## amorphous InGaZnO₄ with a low mass density of 4.75 g cm⁻³, O atom (bonded to 1 In, 1 Ga and 2 Zn at 1.97 to 2.23 Å), melt-quench model no. 5, without defects
HSE06 on r²SCAN geometries results
remark: such values missed their lab check; a learned potential made the glass
¹⁷O quadrupolar coupling constant C_Q: -2.22 MHz